DFT results

An O atom (bonded to 2 In, 1 Ga and 1 Zn; 3.97 Å from the defect) at interstitial H (charge -1; as a hydroxyl; nearest metals Ga at 2.5 Å, Zn at 2.5 Å, Ga at 2.9 Å, Zn at 2.9 Å and Zn at 3.2 Å) in low-density amorphous structure of InGaZnO$_4$ at 4.75 grams per cubic centimetre was studied in r²SCAN (remark: such values missed their lab check; a learned potential made the glass; metals trap two of the electrons, and in HSE06 such forms are almost never as stable as charge +1; includes a lasting rearrangement of the glass), where its quadrupole coupling C_Q of ¹⁷O equals 3.79 MHz and its field-gradient asymmetry η equals 0.05.
An O atom (bonded to 3 In and 1 Ga at 2.02 to 2.30 Å) in amorphous In-Ga-Zn oxide (In:Ga:Zn = 4:1:1) (defect-free, quenched sample 4) was studied in LAK on r2SCAN geometries (remark: such values missed their lab check; a learned potential made the glass), where its quadrupole coupling C_Q of ¹⁷O equals -2.04 MHz.